First-principles data

PET-MAD-S 1.6+D3(BJ) (machine-learned potential) run on TiCs₂BrI₂Cl₃ in Cm finished: cell volume per atom = 34.9 Å3/atom
MACE-MPA-0 (machine-learned potential) run on Bi₃ScO₄S₂ in Amm2 finished: cell volume per atom = 17.2 Å3/atom
MACE-MPA-0+D3(BJ) (machine-learned potential) run on ordered WS₁.₂₅Se₀.₇₅ in Cm, V_Se⁰ (site 2 of 3), relative to the pure elements, supercell of 24 atoms finished: E_form = 2.89 eV
r2SCAN run on WCs₂Cl₆, (110) film, approximately 7 Å thick, with Br on the outermost Cl sites finished: workfunction = 4.34 eV
MACE-MPA-0 (machine-learned potential) run on AgCuNi₄Te₈ in F4̄3m finished: heat of formation = -0.18 eV/atom
r2SCAN run on TiSiO4 in I41md finished: heat of formation = -3.05 eV/atom
SCAN run on Sn₂ZrS₆, V_S⁰ (next to 2 Sn and 1 Zr) in a sheet, calculated in a cell of 27 atoms (remark: doubtful) finished: CBM depth below vacuum = 5.43 eV
PBEsol run on ordered AlAs₀.₅Sb₀.₅ (010) in Cm, film thickness 13.2 Å finished: electronic density of states near the Fermi level (within about 0.2 eV) = 0.433 states/eV per atom